Crystal  Symmetry  System  Method  Remark  τ_true(γ = 1.4%) [GPa]  τ_true(γ = 3.5%) [GPa]  τ_true(γ = 7%) [GPa]  τ_true(γ = 10.5%) [GPa]  τ_true(γ = 12.2%) [GPa]  τ_true(γ = 14%) [GPa]
AlN  P63mc, hexagonal  periodically ordered alloy containing 1 B_Al per 2 Al lattice sites, AlBN2 on the wurtzite lattice, uncharged Cm cell, B filling entire (0001) planes, pure shear on (10-10) toward [-12-10], all other stresses held at zero  RPBE  the cell distorts with no load, and only one orientation of that was followed; B has broken a bond, so the cell is no longer wurtzite  1.22  2.82  4.85  6.14  6.50  6.70